Simulation summary

We ran DFT (PBEsol) on HfZr5C6 in P6/mmm and found that its N(E) within ~0.4 eV of EF is 0.428 states/eV per atom.

When Zr₆Co₄AgAu in #139 (+1% [001] uniaxial strain, lateral dimensions fixed) is calculated with HSE06 hybrid DFT, the N(E) within ~0.4 eV of EF is 0.845 states/eV per atom.

When Ge₅Si₄C₃ in #6 is calculated with DFT (PBEsol), the N(E) within ~0.4 eV of EF is 0.109 states/eV per atom.

We ran HSE06 hybrid DFT on ordered ScHf₀.₅Zr₁.₅Zn₃ in #107 (biaxial ε∥ = -1%, (001) plane) and found that its N(E) within ~0.4 eV of EF is 0.494 states/eV per atom.

When ordered ReSTe₀.₅Se₀.₅ in #44 is calculated with DFT (PBEsol), the N(E) within ~0.4 eV of EF is 0.188 states/eV per atom.

When ordered LaFeSi₀.₅Ge₁.₅ in #8 is calculated with HSE06 hybrid DFT, the N(E) within ~0.4 eV of EF is 0.361 states/eV per atom.

When Ti3MoPd2 in P-3m1 is calculated with DFT (PBEsol), the N(E) within ~0.4 eV of EF is 0.992 states/eV per atom.

We ran TASK on Sn2Si6C7Ge in R3m and found that its N(E) within ~0.4 eV of EF is 0.079 states/eV per atom.

When LaB6 in Pm-3m is calculated with rVV10, the N(E) within ~0.4 eV of EF is 0.147 states/eV per atom.

We ran mBEEF on La3Cu2O7 in I4/mmm and found that its N(E) within ~0.4 eV of EF is 0.201 states/eV per atom.

We ran DFT (PBEsol) on TaSi₆CGe₆ in #8 and found that its N(E) within ~0.4 eV of EF is 0.313 states/eV per atom.

We ran BEEF-vdW on TaNb2SiC4 in P3m1 (P3m1 order with 30% unlike pairs) and found that its N(E) within ~0.4 eV of EF is 0.415 states/eV per atom.